| crystal | symmetry | system | method | remark | result | expt. |
|---|---|---|---|---|---|---|
| RbAlSi | #187 | - | PBEsol | - | minimum optical phonon frequency ω_min at the Γ point (imaginary modes negative) 80.47 cm-1 | - |
| HfZrIn | #129 | (110) biaxial strain, ε = -1.2% | PET-OMat-S (machine-learned potential) | without LO-TO splitting | highest-frequency Γ mode without LO–TO splitting 186 cm-1 | - |
| GaAl3N4 | P3m1 | at 20 GPa | vdW-DF3-opt2 | - | cell volume per atom 9.9 Å^3/atom | - |
| chalcopyrite ZnGeAs2 | #122 | - | HSE06 | - | calculated minimum direct energy gap 1.053 eV | band gap 1.16 eV (thermal gap, extrapolated to 0 K, conductivity) |